{"compound": "Ba4Ag3", "space_group": "I-43d", "method": "PBE", "volume per atom [Å3/atom]": 40.2}
{"compound": "BaHg₂Pb₂", "space_group": "I4/mmm", "method": "PBEsol", "volume per atom [Å3/atom]": 30.6}
{"compound": "KBaInAs₂", "space_group": "Cmc2₁", "method": "HSE06", "volume per atom [Å3/atom]": 31.7}
{"compound": "CaI2", "space_group": "Pbcn", "method": "r2SCAN+rVV10", "volume per atom [Å3/atom]": 40.4}